First-principles data

PBEsol (partly with r2SCAN force constants) + T-matrix and Boltzmann transport predicts that tungsten substituting for carbon in 3C-SiC (defect charge +2, W in a relaxed off-site position, scattering by free carriers excluded) (remark: the same calculation in r2SCAN missed its lab check on dopants that give free carriers; the defect's scattering is probably a little low; may not be converged in the phonon mesh; from a small supercell, whose images affect the defect strongly) has a threshold defect concentration (lowering the lattice thermal conductivity at 300 K by 10%) of 1.1e+18 cm⁻³ and a threshold defect concentration (lowering the lattice thermal conductivity at 300 K by 50%) of 2.2e+19 cm⁻³. PBEsol (partly with r2SCAN force constants) + T-matrix and Boltzmann transport predicts that palladium at a substitutional site in C (#227) (+2 charge state, excluding phonon scattering by free carriers) (remark: the same calculation in r2SCAN missed its lab check on dopants that give free carriers; from a small supercell, whose images affect the defect strongly) has a threshold defect concentration (lowering the lattice thermal conductivity at 300 K by 10%) of 1.5e+18 cm⁻³ and a threshold defect concentration (lowering the lattice thermal conductivity at 300 K by 50%) of 2.3e+19 cm⁻³.